| Compound | Symmetry | Theory | Result |
|---|---|---|---|
| CuAsTe₂ | Cc | r2SCAN+rVV10 | net spin moment 0.00 μB per atom |
| CuBe₂CoO₄ | R3m | r2SCAN+U | crystal density 5.11 g/cm3; E_compound − E_competing phases 16 meV/atom |
| La₈BiP₆S(100) slab | Fm3̄m | GGA-PBEsol | surface energy γ 0.64 J/m^2 |
| Al2CS | I-42d | r2SCAN meta-GGA | shear modulus 75 GPa; Young's modulus 186 GPa |